With PBEsol, we obtain for K₂PbCd₂Te₄ [C2/m, no. 12] (-1% [100] uniaxial strain) a uniaxial stress, positive in tension of -0.405 GPa.

Calculations on TiTeSe₂ [Pm, no. 6] (+3.6% [100] uniaxial strain) with r2SCAN+D3(BJ) yield a uniaxial stress, positive in tension of 2.957 GPa.

With PBEsol, we obtain for In4AlN4As [R3m] (+2.4% uniaxial strain along [0001]) a uniaxial stress, positive in tension of 2.252 GPa.

With r2SCAN, we obtain for Sc₂Cu₂Ga [P4/mbm, no. 127] (ε = +2.4% along [110], all other strain components zero) a uniaxial stress, positive in tension of 3.490 GPa.

With PBEsol, we obtain for La₃TiSb₅ [P6₃/mcm, no. 193] (-1% [112̄0] uniaxial strain) a uniaxial stress, positive in tension of -0.936 GPa.

Calculations on Co₂Ru₄Ni₆Cu₃ [C2/m, no. 12] (-0.75% [010] uniaxial strain) with HSE06 (remark: doubtful) yield a uniaxial stress, positive in tension of -1.574 GPa.

Calculations on MnB2 [P6/mmm] (+1.2% uniaxial strain along [0001]) with PBEsol yield a uniaxial stress, positive in tension of 3.480 GPa.

Calculations on KNbS₃ [Amm2, no. 38] (-2.4% [001] uniaxial strain) with PBEsol yield a uniaxial stress, positive in tension of -0.779 GPa.

Calculations on LaCuGa₃ [I4mm, no. 107] (+2% [110] uniaxial strain) with PBEsol (remark: doubtful) yield a uniaxial stress, positive in tension of 2.452 GPa.

With PBEsol, we obtain for Ti₃AlN [Pm3̄m, no. 221] (+1.2% [001] uniaxial strain) a uniaxial stress, positive in tension of 0.223 GPa.

Calculations on VMnFeGa [F-43m] (+2.4% uniaxial strain along [111]) with r2SCAN (remark: doubtful) yield a uniaxial stress, positive in tension of 5.194 GPa.

With PBEsol, we obtain for BaCr₂O₅ [Pmmn, no. 59] (ε = +4.5% along [001], all other strain components zero) a uniaxial stress, positive in tension of 2.674 GPa.